Computed values

1. DB_As (back bonds to two Ga) near the interface between Al2O3 and (001)-oriented GaAs with As termination, 0.7 Å into the GaAs from interface 1, the upper As-terminated (001) face of GaAs against Al2O3, total charge 0, reaction: As-H + H′2 → As-H′ + HH′: DFT-r2SCAN (remark: one path at one site in one model; an end point may not be fully relaxed; not checked against measurements) energy of the initial state relative to the neutral passivated site alone and H2 in the gas 0.37 eV
2. unsaturated bond on a Ge atom bonded to three other Ge atoms, close to the interface of Al2O3 on Ge(001), 0.7 Å into the Ge from interface 1, the upper (001) face of Ge against Al2O3, total charge 0, reaction: Ge-H + H′2 → Ge-H′ + HH′: DFT-HSE06 (remark: one path at one site in one model; an end point may not be fully relaxed; the path dips below its start; not checked against measurements) energy of the initial state relative to the neutral passivated site alone and H2 in the gas 0.17 eV